EuI2 in Pnma
functional: r2SCAN+rVV10
isochoric specific heat capacity (298 K): 0.182 J/(g K)

Sb2SeTe2 in R3m
functional: r2SCAN and r2SCAN+rVV10
highest polar LO phonon frequency: 182 cm-1

Ba2Hf3S8 in C2/m
functional: r2SCAN+rVV10
rms displacement of Ba along the a axis at 298 K: 0.106 Å
rms vibrational amplitude of Ba in the b direction at 298 K: 0.122 Å
root-mean-square displacement of barium along the c axis at 298 K: 0.118 Å
rms displacement of Hf along the a axis at 298 K: 0.107 Å
rms vibrational amplitude of Hf in the b direction at 298 K: 0.100 Å
root-mean-square displacement of hafnium along the c axis at 298 K: 0.098 Å

hexagonal Mo5Si3
functional: r²SCAN
electron-phonon resistivity at 300 K: 71 μΩ-cm
experiment: Mo5Si3 (I4/mcm): resistivity = 45.9 μΩ cm (298 K)

As2BiS4 in P1, electrons as charge carriers
functional: r2SCAN+SOC
remark: The undoped crystal's own electrons and holes change the coefficient by 10 μV/K or more up to 10¹⁸ per cm³ at 900 K, and the second set's often at heavier doping and lower temperature too. Those values hang on the gap, and on giving electrons and holes the same relaxation time. r2SCAN usually makes a gap too narrow. HSE06 gives these bands a gap of 1.36 eV
maximum power factor per unit relaxation time (PF/τ) at 300 K: 6.5 ×10¹⁰ W/(m K² s)
maximum power factor per unit relaxation time (PF/τ) at 600 K: 13 ×10¹⁰ W/(m K² s)
maximum power factor per unit relaxation time (PF/τ) at 900 K: 17 ×10¹⁰ W/(m K² s)

Sr4SbAsO in I4mm
functional: r2SCAN+SOC
equilibrium electron-hole pair density of the undoped crystal at 900 K: 1e+16 per cm³

AgCl8Hg2Rb2 in C2/m
functional: r2SCAN+rVV10
√⟨u²⟩ per Cartesian component for Rb at 298 K: 0.162 Å
√⟨u²⟩ per Cartesian component for Ag at 298 K: 0.142 Å
√⟨u²⟩ per Cartesian component for Hg at 298 K: 0.182 Å
√⟨u²⟩ per Cartesian component for Cl at 298 K: 0.175 Å

In2P4Sr3 in Pnnm, electrons as charge carriers
functional: r2SCAN+SOC
remark: The undoped crystal's own electrons and holes change the coefficient by 10 μV/K or more up to 10¹⁸ per cm³ at 900 K, and the second set's often at heavier doping and lower temperature too. Those values hang on the gap, and on giving electrons and holes the same relaxation time. r2SCAN usually makes a gap too narrow. HSE06 gives these bands a gap of 1.33 eV
Seebeck coefficient S at T = 900 K and doping concentration 1e+18 cm⁻³: -569 uV/K
Seebeck coefficient S at T = 900 K and doping concentration 1e+19 cm⁻³: -386 uV/K
Seebeck coefficient S at T = 900 K and doping concentration 1e+20 cm⁻³: -210 uV/K
Seebeck coefficient S at T = 900 K and doping concentration 1e+21 cm⁻³: -48 uV/K

Ho3LaS6 in P21/m
functional: r²SCAN
remark: without LO-TO splitting
ω_max(Γ): 342 cm-1

CaNiO6SrW in Pc
functional: r2SCAN+U and HSE06
remark: signs depend on the cell's orientation
piezoelectric constant d11: -2.1 pC/N
piezoelectric constant d12: 0.1 pC/N
piezoelectric constant d13: 1.6 pC/N
piezoelectric constant d15: 1.5 pC/N
piezoelectric constant d24: -2.7 pC/N
piezoelectric constant d26: -0.7 pC/N

NiPW in P-62m
functional: r²SCAN
superconducting gap Δ: 1.7 meV
relative width of the superconducting gap distribution: 24 %
London penetration depth λ_L: 93 nm
coherence length: 13 nm
electronic heat capacity coefficient renormalised by electron-phonon coupling: 13 mJ/(K² mol of formula units)
DOS at E_F summed over both spin channels: 0.93 per eV per atom

HfTa2C3 in Immm
functional: r²SCAN
volume per atom: 12 Å3/atom

AlF5Mn in Cmcm
functional: r2SCAN+U and HSE06
electronic dielectric constant: 2.03
vibrational part of the static dielectric constant: 5.26
optical index n: 1.43
optical birefringence: 0.017
R (below E_g): 0.031
α_e: 5.17 Å³ per formula unit

Ba2O7V2 in P-1, electrons as charge carriers
functional: HSE06+SOC
remark: The electrons are so heavy that they may hop rather than move in bands, which the calculation assumes
Seebeck coefficient S at T = 900 K and doping concentration 1e+18 cm⁻³: -824 uV/K
Seebeck coefficient S at T = 900 K and doping concentration 1e+19 cm⁻³: -626 uV/K
Seebeck coefficient S at T = 900 K and doping concentration 1e+20 cm⁻³: -427 uV/K
Seebeck coefficient S at T = 900 K and doping concentration 1e+21 cm⁻³: -228 uV/K

Li6O7Si2 in P-421m
functional: r²SCAN
phonon frequency ω of the mode with the highest Raman intensity: 897 cm-1
percent area of the most intense Raman band: 35
absolute Raman scattering efficiency of the strongest line: 24 ×10⁻⁹ per cm per sr
Raman efficiency (total): 69 ×10⁻⁹ per cm per sr
Tr(ε_∞)/3: 2.56

iridarsenite (As2Ir), hole-type charge carriers
functional: r2SCAN+SOC
remark: The undoped crystal's own electrons and holes change the coefficient by 10 μV/K or more up to 10¹⁸ per cm³ at 900 K, and the second set's often at heavier doping and lower temperature too. Those values hang on the gap, and on giving electrons and holes the same relaxation time. r2SCAN usually makes a gap too narrow. HSE06 gives these bands a gap of 1.28 eV
maximum power factor per unit relaxation time (PF/τ) at 300 K: 25 ×10¹⁰ W/(m K² s)
maximum power factor per unit relaxation time (PF/τ) at 600 K: 62 ×10¹⁰ W/(m K² s)
maximum power factor per unit relaxation time (PF/τ) at 900 K: 89 ×10¹⁰ W/(m K² s)